First-principles data

Crystal; Symmetry; Case; Functional; Remark; Result
Al(CH2CHCH2)Cl2 adsorbed on the (10-11) facet of Ni2Al3 with Al as the terminating layer; -; -; detailed balance with unit sticking on rev-vdW-DF2; this method missed its lab check on binding energies; "log10 of the desorption rate constant in s⁻¹ at 200 °C -10.2; log10 of the desorption rate constant in s⁻¹ at 300 °C -5.0; log10 of the desorption rate constant in s⁻¹ at 400 °C -1.5"
α-alumina; R-3c, No. 167; pair made of a Cu interstitial and N incorporated on the O sublattice, charge +3, spin 3/2, about C1 symmetry, nucleus: O with 4 Al at 1.90 to 2.12 Å and 1 Cu at 1.91 Å, 2.73 Å from the atom with the most spin; DFT-HSE06; -; spin-up minus spin-down p occupation in the atom's PAW sphere 0.151 electrons
Si(110), with one H on each top Si atom, then modified (added HCl: 2.4 per nm²); -; recoil ejection of SiHCl2 from the surface, kick along the outward normal to the group SiHCl2 as a whole, which has 1 Si-Si bond to the surface and whose Si lies 1.19 Å below the highest atom, 1.25 nm² cell at 0 K; DFT-r2SCAN; Bader's method divides the host's own bonds unreliably; "Bader charge on the kicked Si atom before the kick 1.80 e; avg. Bader charge (bonded Si neighbors, pre-kick) 1.52 e"
Zn0.67Mg0.33O, layered hexagonal, buckling suppressed by constraint, La dopant on 12.5% and compensating V_cation on 6.25% of cation sites; -; cell and ions relaxed to zero stress, single Zn23Mg16La6O48 SQS cell; r2SCAN+rVV10; -; "average volume per cation 23.89 Å³; axial ratio 1.287"
O vacancy with 2 H atoms added near the interface between SiO2 and GaN(1-100); -; z = 0.7 Å into amorphous SiO2, with z = 0 at interface 1; DFT-HSE06; "one site in one model; a metastable level; the passivant doesn't stay bonded at the defect; this method missed its lab check"; +4/+3 trap level above the GaN valence band edge 1.37 eV
ferroelectric orthorhombic hafnium oxide; -; pair made of Ta incorporated on the Hf sublattice and Sr incorporated on the Hf sublattice, charge 0, spin 1/2, about C1 symmetry, nucleus: Ta with 7 O at 1.85 to 2.27 Å, part of the defect, 3.71 Å from the atom with the most spin; PBEsol on HSE06 geometries; "transition-metal guests' couplings missed their lab check; this charge is never the stable one; the PAW potential made test molecules' isotropic parts too large; the electron may be partly the host's own; the isotropic part lacks core polarization"; isotropic part a_iso of the ¹⁸¹Ta hyperfine tensor -0.75 MHz
a shorted capacitor of polar (Pca21) Hf0.5Zr0.5O2 (001) between Mo(110) electrodes; -; 8 cation planes thick, ordered alloy, bcc Mo strained to fit the film, abrupt single-domain model, polarization counted from cubic fluorite, with 1/6 O removed for each outermost cation at its top interface, polarized toward the top interface; PBEsol on r2SCAN+rVV10 geometries; not checked against measurements; change in electron barrier height at the top interface relative to the stoichiometric interface 0.13 eV
amorphous In-Zn-O with In:Zn = 2:1; -; "O atom (bonded to 3 In and 1 Zn; 2.90 Å from the defect) at interstitial H (charge -1; as H on metal; nearest metals In at 1.9 Å, In at 2.0 Å, In at 2.2 Å, In at 3.0 Å and Zn at 3.3 Å)"; LAK on r2SCAN geometries; "such values missed their lab check; a learned potential made the glass; usually not the lowest form at this charge; includes a lasting rearrangement of the glass"; ¹⁷O NMR quadrupolar coupling parameter C_Q 0.84 MHz